Calculations on an O atom (neighbours Ga at 1.84 Å (which has 3 O), Zn at 1.94 Å (4 O), Zn at 1.95 Å (4 O), Zn at 2.36 Å (5 O); 3.33 Å from the defect) at an O vacancy (charge 0; the missing O was bonded to 2 Ga and 3 Zn; nearest metals Zn at 1.7 Å, Ga at 1.7 Å, Ga at 2.3 Å, Zn at 2.4 Å and Zn at 2.5 Å) in InGaZnO4 (amorphous, low density, 5.53 g/cm³) with LAK ΔSCF on r2SCAN geometries (remark: not checked against measurements; a learned potential made the glass) yield an O 1s XPS binding energy shift vs. the mean over O atoms in the defect-free film of -0.51 eV.
Calculations on an O atom (bonded to 3 Rh of the surface) of adsorbed atomic O on bare Rh(111) (coverage 1.01 per nm²) with PBEsol ΔSCF on r2SCAN+rVV10 geometries (remark: not checked against measurements) yield a ΔBE(O 1s) vs. O bonded to 2 H in gas-phase H2O, after adding the work function Φ of the adsorbate-free surface of -4.42 eV.
Calculations on an O atom (bonded to H and C, and to 2 Hf of the surface; donating an H bond to O) of intact adsorbed EtOH on bare monoclinic-phase HfO2 (001) substrate (coverage 0.95 × 10¹⁴ cm⁻²) with HSE06 ΔSCF on r2SCAN+rVV10 geometries (remark: not checked against measurements; the surface is metastable, as it has a lower form; at best metastable, as a reacted form is lower) yield a core-level O 1s binding-energy shift (relative to O bonded to H and C in gaseous EtOH) of 0.62 eV.
Calculations on the carbon-boron pair (C_{O}–B_{Si}) in alpha-quartz silica (P3_221, No. 154) (charge +1, atom: O with 1 C at 1.28 Å and 1 Si at 1.76 Å, 1.3 Å from the defect) with HSE06 ΔSCF on r2SCAN geometries (remark: such values missed their lab check) yield an O 1s binding energy shift with respect to the pristine bulk of 3.39 eV.
Calculations on the O atom (of those within 4 Å) whose 1s level changes most at an O vacancy (charge 0) in In-Ga-O in the amorphous phase (In:Ga at. ratio 3:1) with LAK ΔSCF on r2SCAN geometries (remark: not checked against measurements; a learned potential made the glass; some sites may ionize in a larger cell; some sites aren't minima in HSE06; some sites include a lasting rearrangement of the glass) yield a mean O 1s core-level binding-energy shift over 14 sites (relative to the O mean in the defect-free film) of -0.24 eV, an O 1s binding energy minus its mean over O atoms in the defect-free film, lowest of 14 sites of -1.58 eV, an O 1s core-level binding energy shift relative to the O average in the defect-free film (maximum over 14 sites) of 0.20 eV, an O 1s binding energy shift scatter (1σ, 14 sites) of 0.46 eV, a mean O 1s binding-energy shift of the 5 sites coordinated by 2 In and 1 Ga, referenced to the mean for O in the defect-free film of -0.21 eV and an average O 1s binding energy shift of the 4 O atoms coordinated by 3 In, with respect to the O average in the defect-free film of -0.58 eV.
Calculations on an O atom (neighbours Zn at 1.98 Å (which has 3 O), Zn at 1.98 Å (4 O), In at 2.09 Å (5 O), In at 2.18 Å (6 O); 2.69 Å from the defect) at an O vacancy holding two H (charge 0; as two H on metals; the missing O was bonded to 1 In and 3 Zn; nearest metals Zn at 1.9 Å, Zn at 2.1 Å, Zn at 2.3 Å, In at 2.6 Å and Zn at 3.1 Å) in In-Ga-Zn oxide (amorphous, 1:1:4 metal atomic ratio) with r2SCAN ΔSCF (remark: not checked against measurements; a learned potential made the glass) yield an O 1s XPS binding energy shift vs. the mean over O atoms in the defect-free film of 0.45 eV.
With PBEsol ΔSCF on HSE06 geometries, we obtain for an O atom (bonded to 2 Si at 1.69 to 1.70 Å and 1 Hf at 2.32 Å; 6.4 Å from the defect's centre; 0.6 Å into the amorphous SiO2 from the interface) at interstitial H (charge +1; 0.4 Å into the amorphous SiO2 from the interface) in a stack of monoclinic HfO2(001) on amorphous SiO2 (remark: atoms' shifts narrowly missed their lab check; one small model of the interface; includes this model's interface dipole) an O 1s binding energy shift with respect to the average peak position within the monoclinic HfO2 without the defect of 2.18 eV, an initial-state O 1s binding-energy shift with respect to the mean peak position inside the monoclinic HfO2 without the defect of 1.21 eV and a final-state contribution to the O 1s core-level shift relative to the average line inside defect-free monoclinic HfO2 of 0.97 eV.
With HSE06 ΔSCF on r2SCAN geometries, we obtain for an O atom (neighbours Zn at 1.96 Å (which has 3 O), Zn at 2.07 Å (5 O), In at 2.11 Å (5 O), Zn at 2.16 Å (5 O), In at 2.63 Å (6 O); 2.66 Å from the defect) at interstitial H (charge -1; as H on metal; nearest metals Zn at 1.7 Å, Zn at 1.7 Å, Zn at 2.7 Å, In at 2.9 Å and Zn at 3.0 Å) in In-Ga-Zn oxide (amorphous, 1:1:2 metal atomic ratio) (remark: not checked against measurements; a learned potential made the glass; usually not the lowest form at this charge; without the cell's charged background, about 0.2 eV higher per unit of positive charge) an O 1s XPS binding energy shift vs. the mean over O atoms in the defect-free film of -0.22 eV.
Calculations on an O atom (neighbours Ga at 1.85 Å (which has 4 O), Zn at 1.89 Å (4 O), Zn at 1.94 Å (4 O)) in amorphous In-Ga-Zn oxide (In:Ga:Zn = 1:3:6) (defect-free, quenched sample 3) with r2SCAN ΔSCF (remark: not checked against measurements; a learned potential made the glass) yield an O 1s XPS binding energy shift vs. the mean over O atoms in the defect-free film of -0.19 eV.
With HSE06 ΔSCF on r2SCAN+rVV10 geometries, we obtain for a surface O atom (bonded to 3 La, and to Hf of the adsorbate; 0.5 Å above the adsorbate-free surface's top heavy atom) beside the adsorbed product of the step Hf(NMe2)4 → Hf(NMe2)3* + NMe2* on clean h-La2O3(0001) surface (coverage 0.83 × 10¹⁴ cm⁻²) (remark: its lab check passed, but had no case like this; the substrate's O line converged slowly; the product may have lower forms; a little less sure, as it converged slowly) an O 1s binding energy shift relative to the substrate peak of 0.28 eV.
With HSE06 ΔSCF, we obtain for an O atom (bonded to 1 Si at 1.61 Å, 1 Zn at 1.96 Å and 1 In at 2.31 Å; 0.1 Å into the amorphous SiO2 from the interface) in a stack of model 2 of the amorphous SiO2/amorphous InGaZnO4 heterostructure (remark: atoms' shifts narrowly missed their lab check; one small model of the interface; includes this model's interface dipole) an O 1s BE shift (reference: mean peak position inside the amorphous InGaZnO4 film) of 0.34 eV.
With PBEsol ΔSCF on r2SCAN+rVV10 geometries, we obtain for an O atom (bonded to 2 Si of the surface) of reacted MoO2Cl2 (split into Cl2HMoO (with H from the slab, on Si) and O (on Si)) on Si(100)-(2×1):H with H–Si–Si–H dimers (coverage 0.85 × 10¹⁴ cm⁻²) (remark: not checked against measurements; other products may be lower) a ΔE_B(O 1s) relative to Mo-bonded O in MoO2Cl2 gas of -2.67 eV.
Calculations on an O atom (neighbours Zn at 2.01 Å (which has 4 O), In at 2.14 Å (5 O), In at 2.21 Å (6 O), In at 2.23 Å (5 O)) in In-Ga-Zn oxide (amorphous, 3:1:2 metal atomic ratio) (no defects, quench #4) with LAK ΔSCF on r2SCAN geometries (remark: not checked against measurements; a learned potential made the glass) yield an O 1s XPS binding energy shift vs. the mean over O atoms in the defect-free film of 0.28 eV.
With r2SCAN ΔSCF, we obtain for an O atom (neighbours Ga at 1.90 Å (which has 4 O), Ga at 2.06 Å (5 O), Ga at 2.09 Å (5 O), In at 2.32 Å (6 O); 2.08 Å from the defect) at an O vacancy holding one H (charge +1; as H on metal; the missing O was bonded to 1 In and 3 Ga; nearest metals Ga at 2.1 Å, Ga at 2.1 Å, In at 2.2 Å, Ga at 2.4 Å and Ga at 3.2 Å) in In-Ga-O in the amorphous phase (In:Ga at. ratio 1:2) (remark: not checked against measurements; a learned potential made the glass; without the cell's charged background, about 0.2 eV higher per unit of positive charge) an O 1s XPS binding energy shift vs. the mean over O atoms in the defect-free film of 0.83 eV.
Calculations on an O atom (neighbours Ga at 1.88 Å (which has 4 O), Ga at 2.02 Å (5 O), In at 2.17 Å (6 O)) in In-Ga-Zn oxide (amorphous, 1:3:2 metal atomic ratio) (no defects, quench #3) with r2SCAN ΔSCF (remark: not checked against measurements; a learned potential made the glass) yield an O 1s XPS binding energy shift vs. the mean over O atoms in the defect-free film of -0.29 eV.
Calculations on a bismuth-on-zirconium substitution (Bi_{Zr}) in m-zirconia (charge -1, atom: O with 3 Zr at 2.13 to 2.22 Å and 1 Bi at 2.42 Å, 2.4 Å from the defect) with PBEsol ΔSCF on r2SCAN geometries (remark: such values missed their lab check) yield an O 1s core-level shift relative to the same site in the perfect crystal of -0.50 eV and an O 1s XPS chemical shift vs. the mean of all oxygen sites in the defect-free crystal of -0.28 eV.